* ZnTe (No. 181): r²SCAN+rVV10 maximum M2 (longitudinal acoustic mode) 9.73 10⁻¹⁵ s³/kg, maximum n⁷p²/(ρv) for Brillouin scattering 247 10⁻⁹ m² s/kg, dn_avg/dP -5.91 10⁻³ per GPa, highest photoelastic stress coefficient 17.25 per TPa
* KNaCu6S4 (C2/m): r²SCAN+rVV10 maximum M2 (longitudinal acoustic mode) 71.67 10⁻¹⁵ s³/kg, maximum n⁷p²/(ρv) for Brillouin scattering 2207 10⁻⁹ m² s/kg, dn_avg/dP 18.38 10⁻³ per GPa, highest photoelastic stress coefficient 40.35 per TPa
* HfZrCl8 (I-4m2): r²SCAN+rVV10 maximum M2 (longitudinal acoustic mode) 16.16 10⁻¹⁵ s³/kg, maximum n⁷p²/(ρv) for Brillouin scattering 298 10⁻⁹ m² s/kg, dn_avg/dP 14.33 10⁻³ per GPa, highest photoelastic stress coefficient 11.33 per TPa
* Sr(NH2)2 (P21/c): r²SCAN+rVV10 maximum M2 (longitudinal acoustic mode) 10.40 10⁻¹⁵ s³/kg, maximum n⁷p²/(ρv) for Brillouin scattering 184.2 10⁻⁹ m² s/kg, dn_avg/dP 13.64 10⁻³ per GPa
* MoTe3O9 (P31c): r²SCAN+rVV10 maximum M2 (longitudinal acoustic mode) 105.70 10⁻¹⁵ s³/kg, maximum n⁷p²/(ρv) for Brillouin scattering 987.7 10⁻⁹ m² s/kg, dn_avg/dP 34.17 10⁻³ per GPa, highest photoelastic stress coefficient 17.91 per TPa
* BaLa2WO7 (No. 14): r²SCAN+rVV10 maximum M2 (longitudinal acoustic mode) 3.83 10⁻¹⁵ s³/kg, maximum n⁷p²/(ρv) for Brillouin scattering 126 10⁻⁹ m² s/kg, dn_avg/dP 5.35 10⁻³ per GPa, highest photoelastic stress coefficient 3.76 per TPa
* LiMg6ScO8 (Fm-3m): r²SCAN+rVV10 maximum M2 (longitudinal acoustic mode) 0.24 10⁻¹⁵ s³/kg, maximum n⁷p²/(ρv) for Brillouin scattering 1.0 10⁻⁹ m² s/kg, dn_avg/dP -0.70 10⁻³ per GPa, highest photoelastic stress coefficient 2.26 per TPa
* Cs3Rb5(SH)4I4 (No. 75): r²SCAN+rVV10 maximum M2 (longitudinal acoustic mode) 27.70 10⁻¹⁵ s³/kg, maximum n⁷p²/(ρv) for Brillouin scattering 257.1 10⁻⁹ m² s/kg, dn_avg/dP 36.84 10⁻³ per GPa, highest photoelastic stress coefficient 9.90 per TPa
* Li6Nb2O7 (P-1): r²SCAN+rVV10 maximum M2 (longitudinal acoustic mode) 14.79 10⁻¹⁵ s³/kg, maximum n⁷p²/(ρv) for Brillouin scattering 1624 10⁻⁹ m² s/kg, dn_avg/dP 5.03 10⁻³ per GPa, highest photoelastic stress coefficient 13.88 per TPa
* In4AsP3 (No. 215): r²SCAN+rVV10 maximum M2 (longitudinal acoustic mode) 64.50 10⁻¹⁵ s³/kg, maximum n⁷p²/(ρv) for Brillouin scattering 1642.8 10⁻⁹ m² s/kg, dn_avg/dP -27.89 10⁻³ per GPa, highest photoelastic stress coefficient 22.69 per TPa
* Hg(IO3)2 (No. 29): r²SCAN+rVV10 maximum M2 (longitudinal acoustic mode) 51.10 10⁻¹⁵ s³/kg, maximum n⁷p²/(ρv) for Brillouin scattering 1178.6 10⁻⁹ m² s/kg, dn_avg/dP 24.11 10⁻³ per GPa, highest photoelastic stress coefficient 30.93 per TPa